Simulation summary

β-Si$_3$N$_4$(0001) with surface densities of 6.0 nm⁻² for NH$_2$ and 6.0 nm⁻² for NH, band of the rock of CH3 bonded to C (mixed with the rock of CH3 bonded to N; the higher in wavenumber of 2 such; 2 modes per cell) at the reacting site before the step N-Hf(NH2)(NEtMe)2* + NH3 → N-Hf(NH2)2(NEtMe)* + HNEtMe (earlier: Hf(NEtMe)4 binds at N-H and loses NEtMe as HNEtMe, then NH3 replaces the grafted group's NEtMe with NH2, releasing HNEtMe), 1.5 nm² cell by r2SCAN+rVV10 -> share of the assigned vibration in the band 40 %
hydroxylated α-cristobalite SiO$_2$(101) (single silanols, 4.9 OH/nm²), band of the bend of OH bonded to Al and Hf (one mode per cell) at the reacting site after the step Hf-O-H* + AlMe3 → Hf-O-AlMe2* + CH4 (earlier: HfCl4 binds at O-H and loses Cl as HCl, then H2O replaces the grafted group's Cl with OH, releasing HCl (three times)), 1.6 nm² cell by r2SCAN+rVV10 (remark: the product may have lower forms) -> share of the assigned vibration in the band 74 %
hydroxylated m-HfO$_2$($\bar{1}$11) surface (OH coverage: 2.3 nm⁻² terminal, 2.3 nm⁻² bridging), band of the bend of OH bonded to two Hf (mixed with the symmetric Hf-O stretch of OH bonded to two Hf; the 6th highest in wavenumber of 6 such; one mode per cell) at the reacting site after the step O-H* + TaCl5 → O-TaCl4* + HCl, 1.3 nm² cell by r2SCAN+rVV10 (remark: the product may have lower forms; less sure, as it couples to atoms that were held) -> share of the assigned vibration in the band 50 %
uncovered (0001) face of ruthenium, band of the rock of CH3 bonded to Ru and Si (mixed with the rock of CH3 bonded to Si; the highest in wavenumber of 3 such; one mode per cell) at the reacting site after the step SiHMe3 → SiMe3* + H*, 1.0 nm² cell by r2SCAN+rVV10 (remark: the product may have lower forms) -> share of the assigned vibration in the band 42 %